Calculated properties

rhombohedral Am4Zr3TiO14 [R-3m, No. 166] | r²SCAN | absolute local spin moment on Am including SOC 5.21 μB | net spin moment μS from a spin-orbit calculation 23.36 μB per formula unit
trigonal SrRhPuO6 [P-31c, No. 163] | r²SCAN | absolute local spin moment on Pu including SOC 1.19 μB
NiSn(SO4)2 [C2/m] | r²SCAN+U | absolute local spin moment on Ni including SOC 1.73 μB
orthorhombic Sr3PuN4 [Fmm2, No. 42] | r²SCAN | absolute local spin moment on Pu including SOC 1.88 μB | absolute local spin moment on N including SOC 0.13 μB | net spin moment μS from a spin-orbit calculation 1.86 μB per formula unit
tetragonal Tl2FeVF6 [I4/mmm, No. 139] | r²SCAN+U | absolute local spin moment on Fe including SOC 3.45 μB | absolute local spin moment on V including SOC 2.28 μB
orthorhombic Fr2Pd3US6 [Fmmm, No. 69] | r²SCAN+rVV10 | absolute local spin moment on U including SOC 1.67 μB | net spin moment μS from a spin-orbit calculation 1.89 μB per formula unit
trigonal Ba3InPu2O9 [P-3m1, No. 164] | r²SCAN | absolute local spin moment on Pu including SOC 2.94 μB | net spin moment μS from a spin-orbit calculation 6.66 μB per formula unit
orthorhombic MnPd8Sb2 [Imm2, No. 44] | r²SCAN | absolute local spin moment on Mn including SOC 4.29 μB
Gd2ZnSb4 [P-4m2] | r²SCAN+rVV10 | absolute local spin moment on Gd including SOC 7.08 μB
TaCrCo [Imma] | r²SCAN | absolute local spin moment on Cr including SOC 1.12 μB | absolute local spin moment on Co including SOC 1.22 μB
orthorhombic CoPuO4 [Cmmm, No. 65] | r²SCAN+U | absolute local spin moment on Co including SOC 2.52 μB | absolute local spin moment on Pu including SOC 1.88 μB
monoclinic Rb2U2VS6 [C2/m, No. 12] | r²SCAN+rVV10 | absolute local spin moment on U including SOC 1.87 μB | absolute local spin moment on V including SOC 2.27 μB | net spin moment μS from a spin-orbit calculation 6.77 μB per formula unit
K3Sr2OsO6 [C2/m] | r²SCAN | absolute local spin moment on Os including SOC 1.40 μB
orthorhombic RbPuSbO6 [Imma, No. 74] | r²SCAN | absolute local spin moment on Pu including SOC 1.82 μB
monoclinic Li3Rh2NpS6 [C2/m, No. 12] | r²SCAN | absolute local spin moment on Np including SOC 3.14 μB
orthorhombic LiUPuS4 [Imma, No. 74] | r²SCAN+rVV10 | absolute local spin moment on U including SOC 1.80 μB | absolute local spin moment on Pu including SOC 4.48 μB | net spin moment μS from a spin-orbit calculation 1.90 μB per formula unit
Li2AmO3 [Cmmm] | r²SCAN | absolute local spin moment on Am including SOC 4.50 μB | net spin moment μS from a spin-orbit calculation 4.85 μB per formula unit
orthorhombic Zr2Co2Sn [Cmmm, No. 65] | r²SCAN | absolute local spin moment on Co including SOC 1.22 μB
hexagonal K3YIr2O9 [P63/mmc, No. 194] | r²SCAN | absolute local spin moment on Ir including SOC 0.89 μB
rhombohedral Sr3YIr8 [R3m, No. 160] | r²SCAN | absolute local spin moment on Ir including SOC 0.00 μB | net spin moment μS from a spin-orbit calculation 0.00 μB per formula unit
tetragonal Rh5PtGa4 [P4/mmm, No. 123] | r²SCAN | absolute local spin moment on Rh including SOC 0.02 μB | absolute local spin moment on Pt including SOC 0.03 μB | net spin moment μS from a spin-orbit calculation 0.09 μB per formula unit
CsBa2PuO5 [Immm] | r²SCAN+U | absolute local spin moment on Pu including SOC 2.60 μB
cubic Fr2MnI6 [Fm-3m, No. 225] | r²SCAN+U+rVV10 | absolute local spin moment on Mn including SOC 4.20 μB | net spin moment μS from a spin-orbit calculation 3.44 μB per formula unit
monoclinic K3NaU2S6 [C2/m, No. 12] | r²SCAN+rVV10 | absolute local spin moment on U including SOC 1.80 μB | net spin moment μS from a spin-orbit calculation 3.76 μB per formula unit
monoclinic CsPdI2Br6 [C2, No. 5] | r²SCAN+rVV10 | absolute local spin moment on Pd including SOC 0.46 μB
rhombohedral K3Pu3SnS8 [R-3m, No. 166] | r²SCAN+rVV10 | absolute local spin moment on Pu including SOC 4.44 μB | net spin moment μS from a spin-orbit calculation 14.09 μB per formula unit
monoclinic La2Fe2Sn2C [C2/m, No. 12] | r²SCAN | absolute local spin moment on Fe including SOC 2.20 μB
monoclinic ZrTi2Te4 [C2/m, No. 12] | r²SCAN+rVV10 | absolute local spin moment on Zr including SOC 0.17 μB | absolute local spin moment on Ti including SOC 0.80 μB | net spin moment μS from a spin-orbit calculation 1.63 μB per formula unit
tetragonal neptunium(IV) chloride [I41/amd, No. 141] | r²SCAN+rVV10 | absolute local spin moment on Np including SOC 2.71 μB | net spin moment μS from a spin-orbit calculation 2.86 μB per formula unit
monoclinic Ni2Pt8Ge [C2/m, No. 12] | r²SCAN | absolute local spin moment on Ni including SOC 1.05 μB | net spin moment μS from a spin-orbit calculation 3.31 μB per formula unit
cubic LiTl2CrF6 [Fm-3m, No. 225] | r²SCAN+U | absolute local spin moment on Cr including SOC 2.43 μB | net spin moment μS from a spin-orbit calculation 3.00 μB per formula unit
monoclinic NaPu(HF2)2F2 [P21/c, No. 14] | r²SCAN+U | absolute local spin moment on Pu including SOC 4.29 μB